{"compound": "methylated amorphous SiO2 with 2.8 Si-CH3/nm² and 1.4 OH/nm² (model of SiOCH)", "system": "reaction O-H* + Hf(MeCp)2Me2 → O-Hf(MeCp)Me2* + MeCpH (Hf(MeCp)2Me2 = dimethylbis(methylcyclopentadienyl)hafnium), 1.45 nm² cell, gas at 10 Pa", "method": "transition-state theory on optB88-vdW//r2SCAN+rVV10", "remark": "r2SCAN+rVV10 missed its lab check on sticking probabilities; one patch of a glass that a learned potential made; the slab may have a lower form; with estimated vibrations", "base-10 logarithm of the unimolecular rate constant from the adsorbed state in s⁻¹ at 250 °C": 0.3}